First-principles data

r2SCAN+rVV10 gives La2Sn2O5 (R-3m) a mean atomic volume of 18.4 Å^3/atom. r2SCAN predicts that MoNi3Ti4 (Cmmm) has a mean atomic volume of 14.0 Å^3/atom. r2SCAN+rVV10 predicts that GaS2 (Ima2) has a magnetization M of 0.00 μB per atom. a learned potential, on a structure that the potential relaxed and DFT didn't gives Bi2PdSr (Cmcm) a MLIP-relaxed volume (no DFT relaxation) of 27.71 Å^3/atom, a MLFF formation energy E_form of the MLFF-optimised structure without DFT re-optimisation of -0.646 eV/atom and a machine-learned force field energy above the hull of competing phases (MLFF-optimised geometry, not optimised by DFT) of 21 meV/atom. r2SCAN+rVV10 predicts that O6Sc2TeZn (Pnma) (non-spin-polarized) has a ρ_calc of 4.91 g/cc and an energy of cohesion of 5.55 eV/atom. r2SCAN+rVV10 predicts that AsO4W (Pmm2) has an E_f of -1.76 eV/atom. SCAN predicts that HfOs (Pm-3m) has an E_f of -0.82 eV/atom. As measured, it has a formation enthalpy of -93.4 kJ/mol. r2SCAN predicts that Ca2F3PSn (P-3m1) has a ρ_calc of 3.85 g/cc, a decomposition energy ΔE_d (compound minus competing phases) of 12 meV/atom, an energy of cohesion of 4.85 eV/atom and a Fermi-level density of states of 0.03 per eV per atom. PBEsol predicts that Al2Be3Co2Rh4 (I4/mmm) has a magnetization M of 0.00 μB per atom. r2SCAN predicts that a Nd2O6TiV(111) slab (C2/m) has a surface formation energy of 1.29 J m⁻². r2SCAN predicts that Bi3O7Os (P21) has a ρ_calc of 9.70 g/cc, a decomposition energy ΔE_d (compound minus competing phases) of 16 meV/atom and an energy of cohesion of 4.42 eV/atom. r2SCAN gives Ba3Bi4Zn3 (Pnna) a mean atomic volume of 34.1 Å^3/atom. r2SCAN gives Fe3GeH (Pm-3m) a ρ_calc of 7.79 g/cc, a decomposition energy ΔE_d (compound minus competing phases) of 63 meV/atom, an energy of cohesion of 4.04 eV/atom and a Fermi-level density of states of 0.48 per eV per atom. r2SCAN gives CoFeRh4Sn4Ti4 (P-42m) a ρ_calc of 8.41 g/cc, a decomposition energy ΔE_d (compound minus competing phases) of 24 meV/atom, an energy of cohesion of 5.10 eV/atom and a Fermi-level density of states of 0.51 per eV per atom. r2SCAN gives Hf3MgN5Na (Cm) a mean atomic volume of 11.7 Å^3/atom. r2SCAN+rVV10 gives PtTe3V2 (P21/m) a maximum local magnetic moment of 1.99 Bohr magnetons, a saturation magnetisation μ_0M_s of 0.00 T, a magnitude of the spin polarisation P at the Fermi energy of 0.00 % and a lowest energy among non-FM spin configurations, referenced to FM of -16 meV per magnetic atom. r2SCAN gives an Al3Co6Fe2Zr(010) slab (Immm) a surface formation energy of 2.23 J m⁻². r2SCAN predicts that CrNb5O4 (P4/mmm) has a calculated electronic band gap of 0.00 eV. HSE06 predicts that Li2Sc3Cr3O6(CO3)4 (P-1) has a calculated electronic band gap of 4.41 eV. r2SCAN+D4 gives MoS2 (P63/mmc) a calculated electronic band gap of 1.32 eV. r2SCAN+rVV10 predicts that chalcopyrite N2SnZn has a mean atomic volume of 13.4 Å^3/atom. r2SCAN predicts that LaN6NbTa2 (P212121) has a mean atomic volume of 13.0 Å^3/atom. r2SCAN+rVV10 gives LaNbSe5V2 (P4/nbm) a magnetization M of 0.00 μB per atom. r2SCAN gives Ca4O6Ru (R-3c) an E_f of -2.68 eV/atom. PET-MAD, harmonic, on a structure that the potential relaxed and DFT didn't predicts that ZrWO5 (P-1) has a minimum optical mode frequency at Γ from a machine-learning force field (MLFF, imaginary modes negative) of 23 cm^-1, a ML-potential frequency of the top Gamma-point phonon excluding the LO shift of 1021 cm^-1, a lowest cell-doubling zone-boundary phonon frequency (MLIP, imaginary modes shown as negative) of 11 cm^-1, a most negative phonon frequency (MLIP, 0 if no imaginary modes) of 0 cm^-1, a maximum phonon frequency (machine-learning potential) of 1036 cm^-1 and a mean phonon frequency ⟨ω⟩ (MLIP) of 376 cm^-1. r2SCAN predicts that a Ge7Ru3(321) slab (Im-3m) has a surface formation energy of 1.32 J m⁻². r2SCAN gives N2O3Ti4 (P3) a ρ_calc of 4.92 g/cc, a decomposition energy ΔE_d (compound minus competing phases) of 51 meV/atom, an energy of cohesion of 6.66 eV/atom and a Fermi-level density of states of 0.31 per eV per atom. r2SCAN predicts that the (104) surface of NbRe2Rh5 (Pmmn) has a vacuum work function of 4.85 eV. r2SCAN+U gives Y3GaO6 (Ibca) an E_f of -3.42 eV/atom. r2SCAN predicts that FeGe2RhY (P4/nmm) has a mean atomic volume of 17.2 Å^3/atom. r2SCAN predicts that a GeSn4(101) slab (Imma) has a surface formation energy of 0.77 J m⁻². r2SCAN gives CoLaMnSn2 (P4/nmm) a ρ_calc of 7.20 g/cc, a decomposition energy ΔE_d (compound minus competing phases) of 109 meV/atom, an energy of cohesion of 4.09 eV/atom and a Fermi-level density of states of 0.40 per eV per atom.